[LDA] hexagonal PtSn, -0.75% biaxial strain in the (0001) plane: density of states N(E) averaged over approximately EF ± 0.2 eV = 0.378 states/eV per atom, Fermi velocity averaged over the Fermi surface = 9.424 10⁵ m/s
[BLYP] TiW2CN2 (Amm2): density of states N(E) averaged over approximately EF ± 0.2 eV = 0.077 states/eV per atom
[BLYP] In3Al2N3As2 (No. 160) (remark: doubtful): density of states N(E) averaged over approximately EF ± 0.2 eV = 0.141 states/eV per atom
[SCAN+rVV10] VMnIn (No. 107): density of states N(E) averaged over approximately EF ± 0.2 eV = 0.920 states/eV per atom, Fermi velocity averaged over the Fermi surface = 2.553 10⁵ m/s
[optB88-vdW] Nb3Zn2 (No. 139): density of states N(E) averaged over approximately EF ± 0.2 eV = 0.874 states/eV per atom
[HSE12s] MnP-type NiSi, +3% biaxial strain in the (001) plane (remark: doubtful: it relaxed to a cell whose proportions differ from the given one's by over 8%): density of states N(E) averaged over approximately EF ± 0.2 eV = 0.201 states/eV per atom, strain-induced change in total energy = 20.39 meV atom⁻¹, average in-plane stress (tensile positive) = 8.901 GPa
[HSE06] SrMnIrP2 (I-4m2): density of states N(E) averaged over approximately EF ± 0.2 eV = 0.354 states/eV per atom
[LDA] SrCa2LaRu (P4/mmm): density of states N(E) averaged over approximately EF ± 0.2 eV = 0.817 states/eV per atom
[HSEsol+SOC] Y2MoAl3 (No. 166): density of states N(E) averaged over approximately EF ± 0.2 eV = 0.567 states/eV per atom
[WC] ZrNbV4 (No. 216): density of states N(E) averaged over approximately EF ± 0.2 eV = 1.678 states/eV per atom
[r2SCAN] PtCd5 (No. 187): density of states N(E) averaged over approximately EF ± 0.2 eV = 0.317 states/eV per atom, Drude ħω_p (rms average over x, y and z) = 6.711 eV, ħω_p,ab = 6.274 eV, bare c-axis plasma frequency ωp,c = 7.509 eV, directionally averaged resistivity–mean free path product = 12.09 10⁻¹⁶ Ω m², ρ0λ within the basal plane = 12.12 10⁻¹⁶ Ω m²
[PBEsol] LiIrBi2O6 (R3), -2.4% biaxial strain in the (11-20) plane: density of states N(E) averaged over approximately EF ± 0.2 eV = 0.480 states/eV per atom, strain-induced change in total energy = 5.385 meV atom⁻¹, average in-plane stress (tensile positive) = -2.911 GPa
[r²SCAN+rVV10] Cu2GaPSe4 (I-42m): density of states N(E) averaged over approximately EF ± 0.2 eV = 0.205 states/eV per atom
[r2SCAN] PtSnSb (No. 31): density of states N(E) averaged over approximately EF ± 0.2 eV = 0.311 states/eV per atom, Drude ħω_p (rms average over x, y and z) = 4.815 eV, directionally averaged resistivity–mean free path product = 18.63 10⁻¹⁶ Ω m²
[PBEsol+SOC] Ti4Co3Cu (No. 47), +4.5% shear strain between [100] and [010]: density of states N(E) averaged over approximately EF ± 0.2 eV = 1.104 states/eV per atom, maximum on-site orbital magnetic moment (absolute value) = 0.027 μ_B
[AM05] LiCu3 (No. 25): density of states N(E) averaged over approximately EF ± 0.2 eV = 0.329 states/eV per atom
[PBEsol] La2Ag2O5 (No. 12), -3% biaxial strain in the (100) plane: density of states N(E) averaged over approximately EF ± 0.2 eV = 0.295 states/eV per atom, average in-plane stress (tensile positive) = -6.867 GPa
[r²SCAN+SOC] V6CN2 (No. 162), on the lattice of Ta6CN2: density of states N(E) averaged over approximately EF ± 0.2 eV = 0.763 states/eV per atom
[HSE06] Ti6NiAs2 (P-62m): density of states N(E) averaged over approximately EF ± 0.2 eV = 0.548 states/eV per atom
[r²SCAN+SOC] NbTi3N4 (No. 47), on the lattice of HfTi3N4: density of states N(E) averaged over approximately EF ± 0.2 eV = 0.417 states/eV per atom
[rSCAN] AgIn2 (No. 225): density of states N(E) averaged over approximately EF ± 0.2 eV = 0.348 states/eV per atom, Fermi velocity averaged over the Fermi surface = 13.04 10⁵ m/s
[AM05] V3Sn (No. 123): density of states N(E) averaged over approximately EF ± 0.2 eV = 0.897 states/eV per atom, Fermi velocity averaged over the Fermi surface = 2.379 10⁵ m/s
[PBEsol] ZrRh2Li (No. 123), +2.4% shear strain between [110] and [001]: density of states N(E) averaged over approximately EF ± 0.2 eV = 0.454 states/eV per atom, Fermi velocity averaged over the Fermi surface = 5.030 10⁵ m/s, strain-induced change in total energy = 1.904 meV atom⁻¹, σ_shear = 1.733 GPa
[r²SCAN+SOC] TiP (No. 187): density of states N(E) averaged over approximately EF ± 0.2 eV = 0.328 states/eV per atom, highest spin magnetic moment among all atomic sites = 0.614 μ_B, maximum on-site orbital magnetic moment (absolute value) = 0.014 μ_B
[AM05] LuAu2AgGa2 (No. 164): density of states N(E) averaged over approximately EF ± 0.2 eV = 0.392 states/eV per atom
[HSEsol+SOC] TaSi (Pnma), -0.5% uniaxial strain along [001]: density of states N(E) averaged over approximately EF ± 0.2 eV = 0.405 states/eV per atom, strain-induced change in total energy = 0.452 meV atom⁻¹, uniaxial stress (tension positive) = -1.884 GPa
[HSE06] TaPSe (No. 71): density of states N(E) averaged over approximately EF ± 0.2 eV = 0.231 states/eV per atom
[SG4] YCuZn4 (No. 160): density of states N(E) averaged over approximately EF ± 0.2 eV = 0.493 states/eV per atom
[HISS] HfMoSi (No. 189), on the lattice of TaMoSi: density of states N(E) averaged over approximately EF ± 0.2 eV = 0.554 states/eV per atom
[LDA] Al3Zr (No. 123), on the lattice of Mg3Zr: density of states N(E) averaged over approximately EF ± 0.2 eV = 0.806 states/eV per atom, Fermi velocity averaged over the Fermi surface = 4.118 10⁵ m/s
[LDA] TaRu (No. 65): density of states N(E) averaged over approximately EF ± 0.2 eV = 0.867 states/eV per atom, Fermi velocity averaged over the Fermi surface = 4.561 10⁵ m/s
[optB86b-vdW] Hf2ZrN2 (R-3m): density of states N(E) averaged over approximately EF ± 0.2 eV = 0.372 states/eV per atom